Computed values

At the r²SCAN+rVV10 level, MgCp2 adsorbed on hydroxylated monoclinic HfO2(-111), with 2.3 terminal OH and 2.3 bridging OH per nm² (coverage 0.76 per nm², intact) (remark: not checked against measurements; partly dissociated, with a bond stretched by over 18%) shows an adsorption energy (negative if bound) of -1.77 eV.
According to HSE06-D3//r²SCAN+rVV10, CH<sub>2</sub>F<sub>2</sub> on amorphous Al<sub>2</sub>O<sub>3</sub> with 7.2 OH/nm² (coverage 0.90 per nm², intact) (remark: not checked against measurements; one small patch, and a learned potential made the glass; the surface is metastable, as it has a lower form) has an adsorption energy (negative if bound) of -0.46 eV.
At the HSE06-D3//r²SCAN+rVV10 level, HNiPr<sub>2</sub> adsorbed on silanol-terminated α-cristobalite SiO<sub>2</sub>(101), 4.9 single (non-geminal) silanols per nm² (coverage 0.61 per nm², intact) (remark: the same calculation in r2SCAN+rVV10 missed its lab check) shows an adsorption energy (negative if bound) of -1.02 eV.
At the ωB97M-V//r²SCAN+rVV10 level, SO2 adsorbed on hydroxylated monoclinic ZrO2(-111), with 4.5 bridging OH per nm² (coverage 0.75 per nm², intact) (remark: not checked against measurements; a bond of the surface opens) shows an adsorption energy (negative if bound) of -1.94 eV.
At the r²SCAN+rVV10 level, C<sub>2</sub>H<sub>4</sub> on Ru(0001) with every fcc hollow filled by H (coverage 0.99 per nm², intact) (remark: not checked against measurements) shows an adsorption energy (negative if bound) of -0.23 eV.
According to ωB97M-V//r²SCAN+rVV10, W(NtBu)2(NMe2)2 adsorbed on Si(100)-(2×1), with one OH and one H on each dimer, and every OH on the same side of the row (coverage 0.42 per nm², intact) (remark: not checked against measurements) has an adsorption energy (negative if bound) of -0.96 eV.
At the RPBE-D3//r²SCAN+rVV10 level, SiH<sub>2</sub>I<sub>2</sub> adsorbate on NH<sub>2</sub>/NH-terminated β-Si<sub>3</sub>N<sub>4</sub>(0001) (6.0 NH<sub>2</sub> nm⁻², 6.0 NH nm⁻²) (coverage 0.67 per nm², intact) (remark: not checked against measurements) shows an adsorption energy (negative if bound) of -0.65 eV.
According to rev-vdW-DF2, MoOCl<sub>4</sub> adsorbed on Mo(110) already carrying 5.3 NH adsorbates per square nanometre (1.12 nm² cell) (remark: this method missed its lab check on clean surfaces; the layer rearranges into a higher form than its reference, and a lower one may exist; a pose with a barely broken bond is lower; an adsorbed state may be short-lived; it may split as it lands) has an adsorption energy (negative if bound) of -5.74 eV and a change in adsorption energy from the clean surface (positive if weaker) of 0.34 eV.